Computed values

intermetallic ZrPd (Cmcm); PET-OMat-S (machine-learned potential); volume: 19.1 Å³ per atom
intermetallic BaLaCu2Bi2 (P-3m1); GGA-PBEsol; lowest optical phonon at the zone centre (negative if imaginary): 59.13 cm⁻¹